Computed values

According to LAK on r2SCAN geometries, a Zn atom (bonded to 4 O at 1.92 to 2.05 Å) (the lower in coupling of 2 such) in gallium zinc oxide (amorphous, 1 Ga per 2 Zn) (defect-free, quenched sample 2) (remark: such values missed their lab check; a learned potential made the glass) has a quadrupole coupling C_Q of ⁶⁷Zn of -20.2 MHz.
At the r2SCAN with semicore states level, a Zn atom (bonded to 4 O at 1.96 to 2.05 Å) in a-In–Ga–Zn–O with cation ratio In:Ga:Zn = 1:1:2 (defect-free, quenched sample 5) (remark: such values missed their lab check; a learned potential made the glass) shows a quadrupole coupling C_Q of ⁶⁷Zn of 24.5 MHz.
At the LAK on r2SCAN geometries level, a Zn atom (bonded to 5 O; 3.12 Å from the defect) at an O vacancy holding two H (charge 0; as two H on metals; the missing O was bonded to 1 In and 3 Zn; nearest metals Zn at 1.9 Å, Zn at 2.1 Å, Zn at 2.2 Å, In at 2.3 Å and Zn at 3.0 Å) in indium zinc oxide (amorphous, 1 In per 3 Zn) (remark: such values missed their lab check; a learned potential made the glass) shows a quadrupole coupling C_Q of ⁶⁷Zn of 36.2 MHz.
According to HSE06 on r2SCAN geometries, a Zn atom (bonded to 5 O; to 4 O without the defect; 2.47 Å from the defect) at interstitial H (charge -1; as a hydroxyl; nearest metals Zn at 2.5 Å, Zn at 2.6 Å, In at 2.6 Å, In at 2.6 Å and In at 2.8 Å) in indium zinc oxide (amorphous, 2 In per 1 Zn) (remark: such values missed their lab check; a learned potential made the glass; it may ionize in a larger cell; metals trap two of the electrons, and in HSE06 such forms are almost never as stable as charge +1; includes a lasting rearrangement of the glass) has a quadrupole coupling C_Q of ⁶⁷Zn of 17.0 MHz.
According to LAK on r2SCAN geometries, a Zn atom (bonded to 4 O at 1.96 to 2.10 Å) in a-InGaZnO4 (low density, 4.75 g/cc) (defect-free, quenched sample 2) (remark: such values missed their lab check; a learned potential made the glass) has a quadrupole coupling C_Q of ⁶⁷Zn of -18.3 MHz.
According to HSE06 on r2SCAN geometries, a Zn atom (with a share of the trapped electrons; neighbours O at 1.92, 1.92 and 1.98 Å; nearest metal Ga at 2.51 Å; 4.36 Å from the defect) at an O vacancy holding one H (charge -1; as H on metal; the missing O was bonded to 2 In, 1 Ga and 1 Zn; nearest metals In at 2.0 Å, In at 2.2 Å, Ga at 2.2 Å, Zn at 2.3 Å and Ga at 3.5 Å) in a-In–Ga–Zn–O with cation ratio In:Ga:Zn = 1:3:2 (remark: such values missed their lab check; a learned potential made the glass; metals trap two of the electrons, and in HSE06 such forms are almost never as stable as charge +1) has a quadrupole coupling C_Q of ⁶⁷Zn of -13.9 MHz and a field-gradient asymmetry η of 0.12.
According to LAK on r2SCAN geometries, a Zn atom (bonded to 4 O; 2.83 Å from the defect) at interstitial H (charge -1; as H on metal; nearest metals Zn at 1.8 Å, In at 1.9 Å, Zn at 2.8 Å, Ga at 3.0 Å and Zn at 3.2 Å) in a-In–Ga–Zn–O with cation ratio In:Ga:Zn = 1:2:1 (remark: such values missed their lab check; a learned potential made the glass; usually not the lowest form at this charge; includes a lasting rearrangement of the glass) has a quadrupole coupling C_Q of ⁶⁷Zn of -21.0 MHz.
At the LAK on r2SCAN geometries level, a Zn atom (bonded to 4 O; 3.96 Å from the defect) at an O vacancy holding one H (charge -1; as H on metal; the missing O was bonded to 4 In; nearest metals In at 1.9 Å, In at 2.4 Å, In at 2.7 Å, In at 2.9 Å and In at 3.5 Å) in a-In–Ga–Zn–O with cation ratio In:Ga:Zn = 2:1:1 (remark: such values missed their lab check; a learned potential made the glass; it may ionize in a larger cell; metals trap two of the electrons, and in HSE06 such forms are almost never as stable as charge +1) shows a quadrupole coupling C_Q of ⁶⁷Zn of 17.9 MHz.
At the LAK on r2SCAN geometries level, a Zn atom (bonded to 5 O at 1.99 to 2.37 Å) in a-In–Ga–Zn–O with cation ratio In:Ga:Zn = 4:2:3 (defect-free, quenched sample 2) (remark: such values missed their lab check; a learned potential made the glass) shows a quadrupole coupling C_Q of ⁶⁷Zn of -13.4 MHz.
At the HSE06 on r2SCAN geometries level, a Zn atom (with a share of the trapped electrons; neighbours O at 1.97, 2.03 and 2.11 Å; nearest metal In at 2.73 Å; 2.41 Å from the defect) at interstitial H (charge -1; as a hydroxyl; nearest metals Zn at 2.4 Å, Zn at 2.5 Å, In at 2.5 Å, In at 2.6 Å and In at 2.7 Å) in amorphous In-Zn oxide (In:Zn = 1:1) (remark: such values missed their lab check; a learned potential made the glass; it may ionize in a larger cell; metals trap two of the electrons, and in HSE06 such forms are almost never as stable as charge +1; includes a lasting rearrangement of the glass) shows a quadrupole coupling C_Q of ⁶⁷Zn of 11.1 MHz and a field-gradient asymmetry η of 0.67.
According to HSE06 on r2SCAN geometries, a Zn atom (bonded to 4 O; 3.83 Å from the defect) at an O vacancy (charge +2; the missing O was bonded to 4 Zn; nearest metals Zn at 2.1 Å, Zn at 2.5 Å, Zn at 2.6 Å, Zn at 2.7 Å and Zn at 3.7 Å) in amorphous In-Zn oxide (In:Zn = 1:5) (remark: such values missed their lab check; a learned potential made the glass; includes a lasting rearrangement of the glass) has a quadrupole coupling C_Q of ⁶⁷Zn of -18.7 MHz.
At the r²SCAN level, a Zn atom (bonded to 4 O; 3.60 Å from the defect) at an O vacancy holding one H (charge +1; as H on metal; the missing O was bonded to 3 In and 1 Ga; nearest metals Ga at 1.7 Å, In at 2.3 Å, In at 2.6 Å, In at 2.7 Å and In at 3.3 Å) in a-In–Ga–Zn–O with cation ratio In:Ga:Zn = 3:1:1 (remark: such values missed their lab check; a learned potential made the glass) shows a quadrupole coupling C_Q of ⁶⁷Zn of 32.4 MHz and a field-gradient asymmetry η of 0.24.
At the LAK on r2SCAN geometries level, a Zn atom (bonded to 4 O at 1.86 to 2.10 Å) in amorphous In-Ga-Zn oxide (In:Ga:Zn = 5:1:3) (defect-free, quenched sample 4) (remark: such values missed their lab check; a learned potential made the glass) shows a quadrupole coupling C_Q of ⁶⁷Zn of -28.4 MHz.
At the r²SCAN level, a Zn atom (bonded to 4 O; 3.68 Å from the defect) at an O vacancy (charge +2; the missing O was bonded to 1 Ga and 3 Zn; nearest metals Ga at 2.1 Å, Zn at 2.2 Å, Zn at 2.3 Å, Zn at 2.7 Å and Zn at 3.2 Å) in a-In–Ga–Zn–O with cation ratio In:Ga:Zn = 2:1:2 (remark: such values missed their lab check; a learned potential made the glass; includes a lasting rearrangement of the glass) shows a quadrupole coupling C_Q of ⁶⁷Zn of -14.8 MHz and a field-gradient asymmetry η of 0.86.
At the r2SCAN with semicore states level, a Zn atom (bonded to 4 O at 1.91 to 1.97 Å) in gallium zinc oxide (amorphous, 1 Ga per 5 Zn) (defect-free, quenched sample 1) (remark: such values missed their lab check; a learned potential made the glass) shows a quadrupole coupling C_Q of ⁶⁷Zn of -18.6 MHz.
At the r²SCAN level, a Zn atom (bonded to 4 O at 1.92 to 2.10 Å) in indium zinc oxide (amorphous, 1 In per 2 Zn) (defect-free, quenched sample 2) (remark: such values missed their lab check; a learned potential made the glass) shows a quadrupole coupling C_Q of ⁶⁷Zn of 25.0 MHz and a field-gradient asymmetry η of 0.89.
At the LAK on r2SCAN geometries level, a Zn atom (bonded to 4 O; 3.71 Å from the defect) at an O vacancy holding one H (charge +1; as H on metal; the missing O was bonded to 3 In and 1 Ga; nearest metals In at 2.0 Å, In at 2.2 Å, In at 2.3 Å, Ga at 2.8 Å and Zn at 3.2 Å) in amorphous In-Ga-Zn oxide (In:Ga:Zn = 3:1:2) (remark: such values missed their lab check; a learned potential made the glass) shows a quadrupole coupling C_Q of ⁶⁷Zn of 33.0 MHz.
According to LAK on r2SCAN geometries, a Zn atom (bonded to 4 O; 3.41 Å from the defect) at an O vacancy holding one H (charge -1; as H on metal; the missing O was bonded to 2 Ga and 2 Zn; nearest metals Ga at 1.1 Å, Ga at 1.7 Å, Zn at 2.5 Å, Ga at 3.2 Å and Zn at 3.4 Å) in gallium zinc oxide (amorphous, 2 Ga per 1 Zn) (remark: such values missed their lab check; a learned potential made the glass; metals trap two of the electrons, and in HSE06 such forms are almost never as stable as charge +1; includes a lasting rearrangement of the glass) has a quadrupole coupling C_Q of ⁶⁷Zn of -30.2 MHz.
According to r²SCAN, a Zn atom (neighbours O at 1.89, 1.90 and 1.95 Å; nearest metal Zn at 3.11 Å; 2.48 Å from the defect) at an O vacancy (charge +2; the missing O was bonded to 1 In and 3 Zn; nearest metals In at 1.6 Å, Zn at 2.5 Å, Zn at 2.5 Å, Zn at 2.7 Å and Ga at 3.0 Å) in a-In–Ga–Zn–O with cation ratio In:Ga:Zn = 1:1:4 (remark: such values missed their lab check; a learned potential made the glass) has a quadrupole coupling C_Q of ⁶⁷Zn of 49.9 MHz and a field-gradient asymmetry η of 0.15.
According to r2SCAN with semicore states, a Zn atom (bonded to 4 O at 1.92 to 2.12 Å) in a-In–Ga–Zn–O with cation ratio In:Ga:Zn = 2:2:1 (defect-free, quenched sample 3) (remark: such values missed their lab check; a learned potential made the glass; the sign means little, as η is near 1) has a quadrupole coupling C_Q of ⁶⁷Zn of 24.1 MHz.
According to r²SCAN, a Zn atom (bonded to 4 O; 3.99 Å from the defect) at interstitial H (charge -1; as H on metal; nearest metals In at 1.8 Å, In at 2.5 Å, In at 2.9 Å, In at 3.2 Å and Zn at 3.3 Å) in a-In–Ga–Zn–O with cation ratio In:Ga:Zn = 2:1:3 (remark: such values missed their lab check; a learned potential made the glass; usually not the lowest form at this charge) has a quadrupole coupling C_Q of ⁶⁷Zn of 24.8 MHz and a field-gradient asymmetry η of 0.73.